Computed values

[optB88-vdW] ZnCd3Te3Se in Cm (remark: doubtful: it includes the strain energy of another functional's geometry): formation energy referenced to the I-42m phases of Cd3ZnTe4 and Cd3ZnSe4 = 6.720 meV atom⁻¹